{"formula": "Na2Se3", "sg": "Pnma", "case": "Sb on Se's site, site 4c at 0.38 0.25 0.2", "xc": "r2SCAN with HSE06 band edges", "zero phonon line (hole capture at charge -1) [eV]": 1.21, "relaxation energy (hole capture at charge -1) [eV]": 0.30, "mean phonon energy (hole capture at charge -1) [meV]": 20, "lower bound on the Huang Rhys factor (hole capture at charge -1)": 15.1, "classical barrier to nonradiative capture (hole capture at charge -1) [eV]": 0.69, "emission peak if radiative (hole capture at charge -1) [eV]": 0.91}
{"formula": "Y₂NbRu₂", "sg": "Immm, no. 71", "case": "(101) surface, top layer Nb, then Y and, on the other side, top layer Y, then 2 Ru", "xc": "r2SCAN", "mean surface energy [J/m²]": 1.86, "mean tensile surface stress averaged over directions [N/m]": 1.8}
{"formula": "Ag2FeGeSe4", "sg": "Pmn21", "case": "(110) surface, ending in Fe over Se", "xc": "r2SCAN", "outer atoms move out from slab middle (Fe) [Å]": -0.93}
{"formula": "Cd₃ZnSe₄", "sg": "P4̄3m, no. 215", "case": "point defect N_Se", "xc": "HSE06", "remark": "further charges may be stable", "transition level above valence band (+1/0) [eV]": 0.13, "transition level below conduction band (+1/0) [eV]": 1.57, "transition level above valence band (0/-1) [eV]": 0.14, "transition level below conduction band (0/-1) [eV]": 1.55}
{"formula": "monoclinic zirconium dioxide", "case": "Al_Zr-Cl_O pair", "xc": "HSE06", "remark": "the host may rearrange around Al_Zr–Cl_O(+4)", "net spin moment (charge +4) [μB]": 0}
{"formula": "rock-salt magnesia", "case": "point defect Bᵢ", "xc": "r2SCAN with HSE06 band edges", "unpaired electrons (charge +3)": 0.00, "unpaired electrons (charge +1)": 0.00, "unpaired electrons (charge 0)": 1, "unpaired electrons (charge -1)": 2}
{"formula": "MgP2", "sg": "P43212", "case": "S on P's site, site 8b at 0.02 0.02 0.63", "xc": "r2SCAN with HSE06 band edges", "zero phonon line (hole capture at charge 0) [eV]": 1.39, "relaxation energy (hole capture at charge 0) [eV]": 0.85, "mean phonon energy (hole capture at charge 0) [meV]": 19, "lower bound on the Huang Rhys factor (hole capture at charge 0)": 44.7, "classical barrier to nonradiative capture (hole capture at charge 0) [eV]": 0.09, "emission peak if radiative (hole capture at charge 0) [eV]": 0.54}
{"formula": "AgZn₂GaSe₄", "sg": "I4̄2m, no. 121", "case": "point defect V_Ga, optimal growth conditions for forming the defect", "xc": "r2SCAN with HSE06 band edges", "remark": "further charges may be stable", "formation energy with Fermi level at valence band top (charge +1) [eV]": 1.69, "formation energy with Fermi level at valence band top (charge 0) [eV]": 2.10, "formation energy with Fermi level at valence band top (charge -1) [eV]": 2.71, "formation energy with Fermi level at valence band top (charge -2) [eV]": 3.85, "formation energy with Fermi level at valence band top (charge -3) [eV]": 5.47}
{"formula": "Sc₅Bi₄Te", "sg": "I4/m, no. 87", "case": "(310) surface, top layer Sc₅Bi₄Te, then Sc₅Bi₄Te", "xc": "r2SCAN+rVV10", "surface energy [J/m²]": 0.62}
{"formula": "thortveitite-type Sc2Ge2O7", "sg": "C2/m", "case": "(010) surface, ending in Sc over 2 O, from the bulk band edges", "xc": "r2SCAN", "electron affinity [eV]": 2.29}
{"formula": "Sc₃Rh₄Cu", "sg": "R3̄m, no. 166", "case": "(101̄1) surface, top layer Cu, then Rh", "xc": "r2SCAN", "work function [eV]": 4.24}
{"formula": "LiGaSiO₄", "sg": "Pna2₁, no. 33", "case": "(210) surface, top layer O, then GaO", "xc": "r2SCAN", "filled surface states above valence top [eV]": 1.23, "empty surface states below conduction bottom [eV]": 0.51, "tensile surface stress averaged over directions [N/m]": 0.1}
{"formula": "K₂SrNb₆Cl₁₈", "sg": "R3̄, no. 148", "case": "(0001) surface, top layer half a layer of Sr, then KCl₃, from the bulk band edges", "xc": "r2SCAN", "electron affinity [eV]": 3.90}
{"formula": "BaAg₂O₂", "sg": "I4₁/amd, no. 141", "case": "point defect Ag_Ba, chemical potentials set by the host's decomposition products", "xc": "r2SCAN with HSE06 band edges", "remark": "further charges may be stable", "formation energy with Fermi level at valence band top (charge -1) [eV]": 1.79, "formation energy with Fermi level at valence band top (charge -2) [eV]": 4.76, "formation energy with Fermi level at valence band top (charge -3) [eV]": 7.57}
{"formula": "MnCrSe₄", "sg": "C2/m, no. 12", "xc": "r2SCAN+rVV10", "nearest neighbours (Mn–Se) [Å]": 2.48, "nearest neighbours (Cr–Se) [Å]": 2.49}
{"formula": "BaPtSi", "sg": "P213", "case": "(111) surface, ending in half a plane of Ba over Pt", "xc": "r2SCAN", "work function [eV]": 3.32}